First-principles data

Formula	Symmetry	Functional	Lowest optical phonon frequency at Γ (imaginary shown as negative) [cm⁻¹]
CuHg2AlTeS3	P1	r²SCAN	28.23